Simulation summary

We ran PBEsol on Mg₃Cd₃HfO₈ [C2/m, no. 12] and found that its Hill-averaged shear modulus G_H is 53.58 GPa, its Hill Young's modulus E_H is 140.9 GPa, its frequency of the highest optical mode at Γ in the computed cell is 613.5 cm-1, its formation energy referenced to the Fm-3m phases of Mg₆HfO₈ and Cd₆HfO₈ is 59.12 meV atom⁻¹, its Poisson's ratio (Voigt–Reuss–Hill average) is 0.315 and its polycrystalline longitudinal sound velocity is 5.538 km/s. When NiZnAs [F-43m, no. 216] is calculated with MACE-MPA-0 (machine-learned potential), the polycrystalline longitudinal sound velocity is 4.563 km/s, the aggregate shear-wave velocity V_S is 2.028 km/s and the Debye temperature from elastic constants is 273.2 K. We ran SevenNet-l3i5 (machine-learned potential) on GaInAl2O6 [P-3m1] and found that its ΔE_f is -2.32 eV/atom. When InB₃P₂Sb₂ [P-4m2, no. 115] is calculated with WC, the D(E) averaged from about 0.2 eV below to about 0.2 eV above E_F is 0.052 states/eV per atom.